When K4ZnBi2 intermetallic in R-3m is calculated with PBEsol, the mean electron mass is 0.18 electron masses.
When KRbHgTe in F-43m is calculated with PBEsol, the mean electron mass is 0.35 electron masses.
When Cu2SiS2Se in Imm2 is calculated with r2SCAN, the mean electron mass is 0.33 electron masses.
When Hg3SSe2 in C2/c is calculated with r2SCAN+rVV10, the mean electron mass is 0.27 electron masses.
When the gold tin arsenide AuSnAs in R3m is calculated with LDA, the mean electron mass is 0.06 electron masses.
We ran N12 on Bi2VSbO8 in I-4 and found that its mean electron mass is 2.61 electron masses.
We ran mTASK on lithium indium oxide (LiInO2) in P3m1 and found that its mean electron mass is 0.44 electron masses.
When the magnesium sulfide Mg6S5 in C2/m is calculated with optB88-vdW (remark: doubtful), the mean electron mass is 0.36 electron masses.
When K2Al2Se3Te in C2 is calculated with PBEsol, the mean electron mass is 0.25 electron masses.
When SrCaAuBi intermetallic in F-43m is calculated with LDA (remark: doubtful: the gap is so narrow that the bands may be inverted), the mean electron mass is 0.10 electron masses.
We ran r2SCAN on SrZrP2O8 in P-3m1 and found that its mean electron mass is 0.84 electron masses.
When Sr2GaO3H in I4mm is calculated with r2SCAN+D3(BJ), the mean electron mass is 0.45 electron masses.